{"compound": "TiSiC2", "space_group": "P63mc", "method": "HSEsol", "calculated band gap Eg [eV]": 1.62}
{"compound": "GaInHgTe4", "space_group": "I-4, tetragonal", "system": "under biaxial strain of +2.25% in the (001) plane", "method": "HSE06@PBE", "calculated band gap Eg [eV]": 1.14}
{"compound": "TaTi2C2Si", "space_group": "P6_3mc, hexagonal", "system": "under biaxial strain of +1.5% in the (0001) plane", "method": "DFT-PBE", "calculated band gap Eg [eV]": 0.00}
{"compound": "GeSi2N4", "space_group": "Imma, orthorhombic", "system": "uniaxially strained by +2.4% along [100], zero transverse strain", "method": "PBE0@PBE", "calculated band gap Eg [eV]": 3.67}